Calculated properties

rev-vdW-DF2//r2SCAN+rVV10 gives AlMe2Cl adsorbed on bare monoclinic ZrO2(001) (coverage 0.93 per nm², intact) (remark: not checked against measurements; counts from the monomer, though the vapour can be largely dimers; the surface is metastable, as it has a lower form; at best metastable, as a reacted form is lower in r2SCAN+rVV10; a bond of the surface opens) an adsorption energy (negative if bound) of -2.79 eV.
DD-r2SCAN predicts that a vacancy of Si in diamond cubic Si in Fd-3m (net spin 1 μB at charge -1 and 0 μB at charge -2) (remark: the spin is unsure; a lower electronic state was found; such values missed their lab check) has a vertical photoionization energy (electron release from charge -2) of 0.41 eV and a vertical emission energy if radiative (hole capture at charge -2) of 0.74 eV.
scalar-relativistic r2SCAN gives an isolated neutral H–Re atom pair (lowest electronic state found, classical scattering, repulsive part of the potential, vs. center-of-mass energy) (remark: not checked against measurements) a momentum-transfer cross section (at 100 eV) of 1.19 Å², a momentum-transfer cross section (at 300 eV) of 0.586 Å², a momentum-transfer cross section (at 1000 eV) of 0.227 Å² and a momentum-transfer cross section (at 3000 eV) of 0.0841 Å².
LAK on r2SCAN geometries predicts that an In atom (neighbours O at 2.08, 2.10, 2.14, 2.17 and 2.20 Å; nearest metal Ga at 3.04 Å; 5.9 Å from the defect) at an O vacancy holding one H (charge 0; as H on metal; the missing O was bonded to 1 In, 1 Ga and 1 Zn; nearest metals Ga at 1.8 Å, In at 2.0 Å, Zn at 2.5 Å, Zn at 2.8 Å and Ga at 3.6 Å) in amorphous-phase InGaZnO$_4$ (remark: a learned potential made the glass; it may ionize in a larger cell; this form is never the stable one in HSE06) has a net s spin on the atom (in its PAW sphere) of 0.003 electrons, a net p spin on the atom (in its PAW sphere) of 0.001 electrons and a net d spin on the atom (in its PAW sphere) of 0.000 electrons.
PBEsol gives the band of the N-H stretch of hydrogen-bonded NH bonded to two Si (one mode per cell) at the reacting site after the step N-H* + SiMe3(NMe2) → N-SiMe2(NMe2)* + CH4 on β-Si3N4(0001) with 6.0 NH2 and 6.0 NH per nm² (1.5 nm² cell) (remark: such values missed their lab check in r2SCAN+rVV10; the product may have lower forms) a harmonic wavenumber of 3123 cm-1.
r²SCAN predicts that an H atom (neighbours Ga at 1.65 Å (which has 4 O), In at 2.04 Å (5 O); nearest O at 2.53 and 2.54 Å) at an O vacancy holding one H (charge 0; as H on metal; the missing O was bonded to 1 In and 3 Ga; nearest metals Ga at 1.9 Å, Ga at 2.1 Å, In at 2.3 Å, Ga at 2.3 Å and In at 3.5 Å) in amorphous ternary oxide containing indium and gallium in a mole ratio of 1 to 5 (remark: not checked against measurements; a learned potential made the glass; it may ionize in a larger cell; this form is never the stable one in HSE06) has an isotropic ¹H hyperfine coupling of 55.4 MHz, a principal ¹H hyperfine value (smallest in size) of 52.2 MHz, a principal ¹H hyperfine value (middle in size) of 53.7 MHz and a principal ¹H hyperfine value (largest in size) of 60.4 MHz.
DD-PBE0 predicts that a single water molecule incorporated molecularly or as two hydroxyl groups in amorphous indium gallium zinc oxide (In:Ga:Zn = 1:2:1) (at a site beside a void where it rests at charge 0 as two hydroxyls, with O bonded to Ga at 1.94 Å, Zn at 2.23 Å, In at 2.29 Å, and O bonded to Ga at 2.10 Å, Ga at 2.13 Å, Zn at 2.44 Å) (remark: a learned potential made the glass; not checked against measurements, and a related check on crystals missed; one site in one model) has an energy as two hydroxyls less that as the whole molecule of -0.03 eV.
RPBE//r2SCAN+rVV10 gives the reaction Ni* + Cl* + CF3COOH(g) → Ni(CF3COO)* + HCl(g) at a top Ni atom (originally bonded to 5 Cl) on (10$\bar{1}$4) NiCl$_2$ surface (1.44 nm² surface cell) (remark: not checked against measurements) a reaction energy of the ligand's uptake of 0.78 eV.
PBEsol on r2SCAN geometries predicts that the prismatic-plane stacking fault on (11$\bar{2}$0) in indium(III) arsenide in P6$_3$mc (fault vector 1/2[1$\bar{1}$01]) (remark: not checked against measurements) has a fault energy of 312 mJ/m².
RPBE//r2SCAN+rVV10 predicts that the etch step (*O)2SiF2 + HF(g) + HF(g) → (*O)SiF3 + *OH + HF(g) (HF breaking the Si-O back bond, with a second HF as the proton's relay; once the site has reacted with 1 HF) on (101) surface of α-cristobalite SiO$_2$ with 4.9 fluorine atoms per square nanometer (1.63 nm² surface cell) (remark: r2SCAN+rVV10 missed its lab check on barriers) has an activation barrier (from the adsorbed state) of 1.33 eV, a transition-state energy (relative to the separated reactants) of 1.20 eV and a reverse barrier (from the adsorbed products) of 1.07 eV.
HSE06 predicts that a H atom occupying a F lattice site (H$_{F}$) in alpha-aluminum trifluoride has a distance from the H atom to its nearest neighbour, F (charge +2) of 1.08 Å and a displacement of the H atom from the lattice site (charge +2) of 3.90 Å.
LC-ωPBE-D3(BJ)/SMD//B3LYP-D4 predicts that the aqueous cleavage of the Si-H bond of Si(OH)-H on an edge of a ten-atom cage cut from silicon and capped with H, as on a (100) face (a cluster model of silicon) by HF (explicit solvation by 3 further H2O, 1 mol dm⁻³ etchant, by an associative mechanism) (remark: this method missed its lab check) has a Gibbs energy of the reactant complex relative to the separated reactants (25 °C) of 15.6 kJ/mol, a Gibbs energy of the first transition state relative to the separated reactants (Si-F forms and 2 H transfers, 25 °C) of 58.1 kJ/mol, a Gibbs energy of the intermediate relative to the separated reactants (adduct, 25 °C) of 58.8 kJ/mol, a Gibbs energy of the second transition state relative to the separated reactants (Si-H breaks and H transfer, 25 °C) of 68.4 kJ/mol and a Gibbs energy of the product complex relative to the separated reactants (25 °C) of -65.3 kJ/mol.
r2SCAN+rVV10//rev-vdW-DF2 predicts that the surface reaction Ru(CH$_2$CHCHCH$_2$)(ads) + O(ads) → Ru(CH$_2$CHCHCH)(ads) + OH(ads) on Ru(0001) (remark: this method puts whole depositions too far uphill) has a reaction energy (each species adsorbed separately) of 0.51 eV.
r2SCAN+rVV10 gives the surface formed by adsorbing HBr on bare AlN(10$\bar{1}$0) at an areal density of 9.7 nm⁻² (0.93 nm² surface cell) (remark: a rebuilt layer, which a real surface needn't reach) a mean Bader charge (added Br bonded to 1 Al) of -0.78 e and a mean Br-Al bond length (added Br bonded to 1 Al) of 2.276 Å.
r²SCAN gives (11$\bar{2}$2)[1$\bar{1}$00] symmetric tilt grain boundary in hcp Zr (remark: not checked against measurements; r2SCAN puts another bulk phase lower; a lower structure may exist; the work of separation may be too high; the boundary is a wide layer) a work of separation of 3.52 J/m².
transition-state theory on rev-vdW-DF2//r2SCAN+rVV10 predicts that the reaction PH3(g) → PH2* + H* (dissociative adsorption) at the two atoms of one dimer (bare Ge and bare Ge) on biaxially strained (−3.0%) clean Ge(001)-(2×1) (2.41 nm² surface cell) (remark: r2SCAN+rVV10 missed its lab check on barriers) has a log10 of the rate of crossing the barrier in s⁻¹ (from the gas at 1 Torr, per free site, 300 °C) of 0.9, a log10 of the rate of crossing the barrier in s⁻¹ (from the gas at 1 Torr, per free site, 400 °C) of 1.1, a log10 of the rate of crossing the barrier in s⁻¹ (from the gas at 1 Torr, per free site, 500 °C) of 1.3, a log10 of the rate constant of crossing the barrier in s⁻¹ (from the adsorbed state, 300 °C) of 4.7, a log10 of the rate constant of crossing the barrier in s⁻¹ (from the adsorbed state, 400 °C) of 5.9 and a log10 of the rate constant of crossing the barrier in s⁻¹ (from the adsorbed state, 500 °C) of 6.7.